Computed values

| Formula | Space group | Case | Method | Volume [Å3/atom] |
|---|---|---|---|---|
| Fe₂Mo | P6₃/mmc | ε_biax = +3% in the (101̄0) plane | EAM (force field) | 13.6 |
| NaCl-type tin monophosphide | - | uniaxially strained by +3% along [001] | PBE | 22.2 |
| TaNb₂CN₂ | Imm2 | ε_biax = -3% in the (001) plane | r²SCAN | 10.6 |
| HfMoPb₂S₄ | P6̄m2 | - | rev-vdW-DF2 | 22.5 |